Simulation summary

Task: estimate the r²SCAN with a full core hole result for an O atom (neighbours Ga at 1.91 Å (which has 5 O), In at 2.05 Å (5 O), In at 2.25 Å (6 O), In at 2.36 Å (6 O)) in amorphous In-Ga-Zn-O (In:Ga:Zn = 2:1:1) (defect-free, quenched sample 3, 1 eV broadening, energy scale calibrated to ZnO's measured peak) (remark: not checked against measurements; a learned potential made the glass).
Answer: O K-edge XANES peak height (absolute cross section, peak 1 of 3) 0.70 Mb, maximum cross-section σ<sub>max</sub> of O K-edge absorption peak 2 of 3 0.90 Mb and maximum cross-section of the 3rd of 3 peaks in the O K-edge absorption spectrum 0.40 Mb